Formula & Method & Segregation energy per defect [eV] & Grain boundary expansion [Å] \\
\hline
Σ5(310) grain boundary in copper with one sulfur atom in interstice 1 and another replacing the host atom at the tight site & r2SCAN & -1.23 & 1.86 \\